We ran DFT (r2SCAN) on In6PSb5 in P-3m1 and found that its density of states within about 0.4 eV of the Fermi level is 0.531 states/eV per atom.

When W_Ti in TiCrCo4 in F-43m (1-in-4 replacement) is calculated with DFT (PBE), the density of states within about 0.4 eV of the Fermi level is 1.507 states/eV per atom, the spin polarisation near the Fermi level is -11.47 %, the net spin moment of the cell is 25.12 μB and the largest spin moment on one atom is 2.488 μB.

We ran DFT (r2SCAN) on Al_Si in TiTaSi2 in P-6m2 (1-in-18 replacement) and found that its lattice constant a is 2.928 Å, its lattice constant c is 8.323 Å, its mean distance from the doped site to its 12 nearest neighbours is 2.801 Å and its change in volume per atom is 0.429 %.

When cesium tetrachlorozincate (Cs2ZnCl4) in P21/m is calculated with DFT (PBEsol), the mean electron mass is 0.43 m_e.

We ran DFT (PBEsol) on N substituting for C in rock-salt TiC in Fm-3m (1 in 16) and found that its density of states within about 0.4 eV of the Fermi level is 0.172 states/eV per atom.

We ran DFT (PBEsol) on a (001)-cut slab of BaPtSi (~10 Å thick, indexed on the ordered crystal's axes) and found that its lattice constant a is 6.618 Å, its lattice constant b is 6.618 Å, its mean distance to the nearest neighbour is 2.593 Å and its height between the outermost atoms is 8.568 Å.

We ran DFT (r2SCAN) on hcp Co in P63/mmc and found that its density of states within about 0.2 eV of the Fermi level is 0.741 states/eV per atom, its spin polarisation near the Fermi level is -67.08 % and its largest spin moment on one atom is 1.838 μB. As measured, it has an ordered moment of 1.72 μB (for Co, 0 K, neutron diffraction).

When the TiNbSi4 (110) surface in F222 (slab thickness = 8.3 Å) is calculated with SevenNet-0 (machine-learned potential), the surface energy is 1.92 J/m2.

We ran DFT (PBE) on Co2AlSi2 in P-3m1 and found that its lattice constant a is 3.940 Å, its lattice constant c is 4.636 Å, its density is 5.357 g/cm³, its mean distance to the nearest neighbour is 2.296 Å and its shortest distance between two atoms is 2.271 Å.

When a 2D form of ScInSe3 in P3m1 (1-layer slab) is calculated with r²SCAN+D3(BJ) (remark: doubtful), the ionization energy is 4.97 eV.

We ran PBE+D2 on CdI2-type magnesium bromide in P-3m1 (remark: doubtful: it includes the strain energy of another functional's geometry) and found that its energy of formation is -1.68 eV/atom. Experiment gives it a formation enthalpy of -517 kJ/mol (trigonal).

We ran SevenNet-l3i5 (machine-learned potential) on Sr2HfTiO6 in Fm-3m and found that its energy of formation is -3.25 eV/atom.

When a neutral Fe interstitial in Fe in I4/mmm (32-atom cell) is calculated with DFT (PBE) (remark: doubtful), the density of states within about 0.4 eV of the Fermi level is 1.269 states/eV per atom, the spin polarisation near the Fermi level is -0.78 %, the net spin moment of the cell is 3.739 μB and the largest spin moment on one atom is 1.983 μB.

When a 2D form of Ga3SeS2 in C2/m (N = 3 layers) is calculated with DFT (LDA), the electron affinity is 4.36 eV.

We ran vdW-DF-C09 on v_N^{0} (site 2 of 2) in beta-tin nitride (28-atom simulation cell) and found that its calculated gap between filled and empty levels is 0.000 eV.

When the face-centered cubic ruthenium (111) surface (slab thickness = 11.0 Å) is calculated with DFT (PBEsol), the density of states within about 0.2 eV of the Fermi level is 1.296 states/eV per atom.

When Al3PAs2 in I-4m2 is calculated with DFT (r2SCAN), the energy of formation is -0.66 eV/atom.

We ran PBE+D3(BJ) on VSnS3Se in Cm and found that its energy of formation is -0.58 eV/atom.

We ran DFT (PBEsol) on the (100) face of ruthenium dioxide (RuO2) in P42/mnm (slab thickness = 6.7 Å) and found that its surface energy is 1.69 J/m2.

When a 2D form of LaLuTe6 is calculated with SevenNet-0 (machine-learned potential) (remark: doubtful: the cell and its end members may not have kept one structure), the energy of mixing from LaTe3 and LuTe3 as such sheets is 4.739 meV/atom.

When MoSiC2 in P-4m2 (with +1% equibiaxial strain parallel to (001) in the ordered crystal's frame) is calculated with DFT (PBE), the density of states within about 0.4 eV of the Fermi level is 0.661 states/eV per atom.

When Cl_S (site 3 of 3) in Hf2TiS3Se3 in P3m1 (1-in-12 replacement) is calculated with PBE+D3(BJ) (remark: doubtful: the moment doesn't fit the electron count, so bands are partly filled on this k-mesh), the net spin moment of the cell is 0.838 μB and the largest spin moment on one atom is 0.201 μB.

We ran DFT (PBEsol) on the YSc4N5 (100) surface in C2/m (slab thickness = 9.3 Å) and found that its surface energy is 3.04 J/m2.

We ran SevenNet-0 (machine-learned potential) on alpha-SnO in P4/nmm (remark: doubtful: it includes the strain energy of another functional's geometry) and found that its energy of formation is -1.31 eV/atom. In experiments on it, the formation enthalpy is -280.7 kJ/mol (298 K).

When the wurtzite indium phosphide (10-10) surface in P63mc (slab thickness = 10.8 Å) is calculated with DFT (PBEsol), the electron affinity is 4.12 eV. As measured, InP (F-43m) has an electron affinity of 4.4 eV (300 K).

We ran DFT (PBE) on Be_Zn^{0} in BeZnSe2 in P3m1 (36-atom simulation cell) and found that its mean outward shift of the defect site's first shell of neighbours is -0.166 Å and its largest shift of a host atom is 0.175 Å.

We ran PBE+D3(BJ) on a 2D form of Sb2STe2 in R3m (N = 3 layers) and found that its mean distance to the nearest neighbour is 2.900 Å, its height between the outermost atoms is 26.45 Å and its mean spacing of the layers is 9.664 Å.

We ran DFT (PBE) on In3GaP2As2 in Fmm2 and found that its highest zone-centre vibration of the computed cell is 308.9 cm⁻¹ and its energy of mixing from In2PAs and Ga2PAs in the P-4m2 structure is 9.063 meV/atom.

When the germanium-III (001) surface (slab thickness 5.4 Å, H-passivated) is calculated with hybrid DFT (HSE06), the calculated band gap is 2.52 eV.

When the AgCu2Sn (001) surface in Cmcm (slab thickness = 11.0 Å) is calculated with DFT (LDA) (remark: doubtful: it includes the strain energy of another functional's geometry), the surface energy is 1.10 J/m2.

When the (001) surface of B20 CoSi in P213 (4.4 Å film) is calculated with RPBE, the work function is 4.50 eV. Measurements on CoSi (P213) find a work function of 4.87 eV (polycrystal).

When BaFe2PAs in I4mm is calculated with SevenNet-l3i5 (machine-learned potential), the lowest optical phonon at the zone centre (negative if imaginary) is 79.04 cm⁻¹.